LaZrNi2Ge2 (P-3m1), (11-20) surface, 6.3 Å film by r2SCAN -> surface energy 1.69 J/m2
InKS (Cmcm), substitutional Se impurity at the S site (Se_S), 1 in 12 by TM (remark: doubtful: it includes the strain energy of another functional's geometry) -> substitution energy 0.25 eV
(100)-oriented CaS₅Sr₄ surface (I4/mmm), 6.3 Å film by optB88-vdW (remark: doubtful: it includes the strain energy of another functional's geometry) -> surface energy 1.11 J/m2
AuCu₅ (Cmmm) by PBEsol -> density of states within about 0.4 eV of the Fermi level 0.291 states/eV per atom